DFT results

bare Mo(110), reaction MoCp2H2 → C10H11Mo* + H* (by C-H scission; MoCp2H2 = bis(cyclopentadienyl)dihydridomolybdenum) at a full inhibitor layer of bis(dimethylamino)dimethylsilane (bound by SiMe2(NMe2)2 → SiC6H17N2* + ½ H2; 2.0 per nm²), 1.54 nm² cell / optB88-vdW//r2SCAN+rVV10 (remark: not checked against measurements; the inhibitors move aside, over an unknown barrier) / reaction energy (from the separated reactants to the adsorbed products) -0.87 eV
wurtzite-type ZnO with cadmium substituted on 16.7% of the cation sites, fully relaxed, single Zn40Cd8O48 SQS, single domain / LDA (remark: not checked against measurements; the gap is narrow, which makes responses unsure) / elastic constant C11 203 GPa / elastic constant C12 133 GPa / elastic constant C13 120 GPa / elastic constant C33 212 GPa / elastic constant C44 33 GPa
gas-phase dissociative electron attachment e⁻ + SiH3(OMe) → SiH3⁻ + OCH3 / PBE0-D3(BJ)//ωB97X-D3(BJ) (remark: not checked against measurements) / thermochemical threshold energy at 0 K 3.08 eV
wurtzite-type Al0.67Sc0.33N with lanthanum substituted on 2.08% of the cation sites, fully relaxed, one Al31Sc16LaN48 SQS, uniform switching through the layered hexagonal (P6_3/mmc) structure / r2SCAN (remark: not checked against measurements) / switching barrier 116.1 meV per formula unit / energy of the reversed state relative to the start, with the dopants left in place 11.3 meV per formula unit / spontaneous polarization (half the charge switched along c) 110.0 μC/cm²
gaseous HfCl3(NHtBu), name: (tert-butylamido)trichlorohafnium / ωB97X-D3(BJ) / shortest Hf-Cl distance (center to ligand) 2.332 Å / longest Hf-Cl distance (center to ligand) 2.349 Å / Hf-N distance 1.990 Å / Cl-Hf-Cl angle 110 degrees / smallest Cl-Hf-N angle 104 degrees / largest Cl-Hf-N angle 111 degrees
HfNiP in Pnma, r2SCAN structure, axes b < a < c / r2SCAN + SOC + Boltzmann transport with a constant mean free path (remark: the same calculation in r2SCAN missed its lab check) / apparent carrier density from the size of the mean Hall coefficient at 295 K 3.41 ×10²² cm⁻³ / Hall mobility at 295 K per nm of mean free path 0.872 cm²/(V s)
O adatom on a freestanding WSi2N4 monolayer / HSE06 (remark: not checked against measurements) / binding energy of the free neutral atom to the sheet (positive if bound) 1.61 eV
amorphous oxide with a metal composition of In:Ga:Zn = 3:1:2, O atom (bonded to 1 In and 2 Ga; 1.68 Å from the defect) at interstitial H (charge +1; as a hydroxyl; nearest metals In at 2.6 Å, In at 2.6 Å, In at 2.7 Å, Ga at 2.8 Å and Ga at 2.9 Å) / LAK on r2SCAN geometries (remark: such values missed their lab check; a learned potential made the glass; the sign means little, as η is near 1) / quadrupole coupling C_Q of ¹⁷O 3.54 MHz
Si(001)-(2×1) surface terminated with hydrogen except at the reaction site, band of the antisymmetric Ge-H stretch of GeH3 bonded to Ge (2 modes per cell) at the reacting site before the step GeH3* → GeH* + H2(g) (at the two atoms of one dimer (Ge-GeH3 and Ge-H)), slab model with a cell area of 2.4 nm² / PBEsol (remark: not checked against measurements) / infrared intensity (per cell, field normal to the surface) 9.9 km/mol
fluorinated rutile SnO2(110), with 9.3 F per nm², reaction Sn(acac)2* + F* + Hacac(g) → Sn(acac)3* + HF(g) at a top Sn atom (originally bonded to 5 O and 1 F), 1.29 nm² cell / rev-vdW-DF2//r2SCAN+rVV10 (remark: not checked against measurements; a state may be metastable; crowded by its periodic images; sensitive to the slab's thickness) / reaction energy of the ligand's uptake 0.50 eV
anatase-type TiO2 with a clean exposed (101) plane, ordered monolayer of the phosphonic acid C11H25O4P (R-PO(OH)2 → RPO3H* + H*, R = 11-hydroxyundecyl, H* on a surface anion), 2-molecule cell, 5.17 molecules/nm² / r2SCAN+rVV10 on rev-vdW-DF2 geometries (remark: not checked against measurements; protons moved, so the layer isn't quite the equation's product) / reaction energy per molecule (from the uncoated surface and the gas, negative if favourable) -3.08 eV
amorphous InGaZnO4 of low density (5.24 g/cm³), In atom (with a share of the trapped electrons; neighbours O at 2.08, 2.30, 2.40 and 2.42 Å; nearest metal Zn at 2.78 Å; 4.0 Å from the defect) at interstitial H (charge -1; as a hydroxyl; nearest metals Ga at 2.4 Å, Zn at 2.5 Å, Ga at 2.6 Å, Zn at 2.6 Å and Zn at 3.0 Å) / r2SCAN (remark: such values missed their lab check, which had only other elements; a learned potential made the glass; metals trap two of the electrons, and in HSE06 such forms are almost never as stable as charge +1; includes a lasting rearrangement of the glass) / quadrupole coupling C_Q of ¹¹⁵In -456 MHz / field-gradient asymmetry η 0.49